{"formula": "the reaction Rh(C2H4)2(acac)* → Rh(C2H4)(acac)* + C2H4* on Rh(211) precovered with 11.2 H per nm²", "case": "1.78 nm² cell, acac: acetylacetonate", "xc": "r2SCAN+rVV10//rev-vdW-DF2", "remark": "the same calculation in rev-vdW-DF2 missed its lab check on clean surfaces' barriers; DFT didn't follow the whole path; the slab's lower magnetic state isn't used", "intrinsic activation energy of the surface step, from the adsorbed reactant [eV]": 0.22, "energy of the activated complex relative to the reactant in the gas phase [eV]": -2.47}
{"formula": "monoclinic zirconia", "case": "F dopant on an O site adjacent to a Ga dopant on a Zr site, charge 0, on the O site with 3 Zr at 2.05 to 2.16 Å, atom: F with 2 Zr at 2.19 to 2.26 Å, 1 Ga at 2.32 Å and 5 O at 2.59 to 2.80 Å, part of the defect", "xc": "r2SCAN ΔSCF", "remark": "such values missed their lab check, which had only other elements", "F 1s XPS chemical shift vs. F on the O site (q = +1) [eV]": -0.98, "initial-state component of the F 1s XPS chemical shift, referenced to fluorine substituting for oxygen in the +1 charge state [eV]": -0.83, "core-hole screening contribution to the F 1s binding-energy shift with respect to substitutional F_O with charge +1 [eV]": -0.15}
{"formula": "otherwise H-covered Si(110)", "case": "those unreacted Si-H bonds that were held in place (6 per cell) around the step GeCl4(g) → GeCl3* + Cl* (at two bonded surface atoms (bare Si and bare Si)), 1.3 nm² cell", "xc": "finite-field PBEsol", "remark": "not checked against measurements; the product may have lower forms; each bond is taken as a local mode", "total stretching-mode intensity I_IR after the reaction step (surface-normal field) [km/mol]": 18}
{"formula": "α-cristobalite SiO2(101) with 4.9 single silanols per nm²", "case": "reaction Zn-O-H* + ZrCl4 → Zn-O-ZrCl3* + HCl (next cycle's ligand exchange; following O-H* + ZnMe2 → O-ZnMe* + CH4 and then O-ZnMe* + H2O → O-Zn(OH)* + CH4; the grafted Zn is bonded to one O and one OH of the surface), 1.63 nm² cell", "xc": "HSE06-D3(BJ)//r2SCAN+rVV10", "position of the reacted slab's lowest empty electronic state relative to E_vac after release of any product gas [eV]": -2.63}